Calculated properties

BiGeTe3 (space group P-1), substitutional As impurity at the Ge site (As_Ge), 1 out of 6 by r2SCAN -> a-axis length 4.330 angstrom, unit-cell parameter b 6.186 angstrom, lattice parameter c 12.24 angstrom, mean distance between the dopant and its 6 nearest neighbours 3.033 angstrom, relative change in volume per atom 1.054 %
Ag6Al5 (space group Cm), Pb substituting for Al (next to 4 Ag and 8 Al), 1 in 15 by r2SCAN -> a-axis length 14.81 angstrom, unit-cell parameter b 2.990 angstrom, lattice parameter c 8.437 angstrom, mean distance between the dopant and its 12 nearest neighbours 3.004 angstrom, relative change in volume per atom 2.935 %
Ir2Si2U (space group I4/mmm), substitutional Sr impurity at the U site (Sr_U), 1 out of 6 by PBEsol -> a-axis length 4.019 angstrom, lattice parameter c 9.985 angstrom, mean distance between the dopant and its 16 nearest neighbours 3.163 angstrom, relative change in volume per atom 1.295 %
Ba3SiO5 (space group I4/mcm), Se substituting for O (next to 1 Si), 1 in 20 by HSE06 -> a-axis length 7.545 angstrom, lattice parameter c 11.19 angstrom, average distance from the impurity site to its closest neighbour 2.235 angstrom, relative change in volume per atom 6.113 %
BiCsNaTl (space group R3m) by r2SCAN -> a-axis length 5.312 angstrom, lattice parameter c 20.70 angstrom
C2N4TaZr5 (space group P-6m2) by r2SCAN -> a-axis length 3.178 angstrom, lattice parameter c 16.60 angstrom
CuBC4N4 (space group P-43m), Cl substituting for C, 1 in 16 by PBEsol -> a-axis length 5.378 angstrom, average distance from the impurity site to its closest neighbour 1.627 angstrom, relative change in volume per atom 0.380 %
kagome-staircase nickel orthovanadate, substitutional Zr impurity at the vanadium site (Zr_V), 1 out of 4 by r2SCAN -> a-axis length 5.887 angstrom, unit-cell parameter b 11.50 angstrom, lattice parameter c 8.296 angstrom, mean distance between the dopant and its 4 nearest neighbours 1.973 angstrom, relative change in volume per atom 2.562 %
RuNiSi (space group P3m1), Pt substituting for Ru (next to 5 Ni, 3 Ru and 6 Si), 16.7% Pt by r2SCAN -> a-axis length 4.025 angstrom, lattice parameter c 5.110 angstrom, mean distance between the dopant and its 14 nearest neighbours 2.680 angstrom, relative change in volume per atom 1.328 %
Ag5Pt7 (space group Cm), substitutional Fe impurity at the Pt site (Fe_Pt) (site 5 of 7), 1 out of 21 by r2SCAN -> a-axis length 9.332 angstrom, unit-cell parameter b 2.784 angstrom, lattice parameter c 14.91 angstrom, mean distance between the dopant and its 12 nearest neighbours 2.799 angstrom, relative change in volume per atom -0.212 %
HfIn2Rh8Ti5 (space group P2/m) by r2SCAN (remark: doubtful: the cells may differ in a second way, such as a distortion that only some of them made, so their differences needn't come from the stated change) -> a-axis length 8.061 angstrom, unit-cell parameter b 4.244 angstrom, lattice parameter c 8.102 angstrom, angle β between the conventional lattice vectors a and c 116.6 deg
Cd3Te7Zn4 (space group R3m) by r2SCAN -> a-axis length 4.447 angstrom, lattice parameter c 76.89 angstrom
Cs2RuCl6 (space group Fm-3m) by r2SCAN -> a-axis length 10.29 angstrom
WTi2VC4 (space group R-3m) by r2SCAN -> a-axis length 3.024 angstrom, lattice parameter c 29.85 angstrom
Zr3Nb2N5 (space group C2/m) by r2SCAN -> a-axis length 10.68 angstrom, unit-cell parameter b 3.192 angstrom, lattice parameter c 7.769 angstrom
La2W3O12 (space group C2/c), Sc substituting for La, 1 in 4 by HSE06 -> a-axis length 7.814 angstrom, unit-cell parameter b 11.92 angstrom, lattice parameter c 11.41 angstrom, mean distance between the dopant and its 8 nearest neighbours 2.345 angstrom, relative change in volume per atom -4.120 %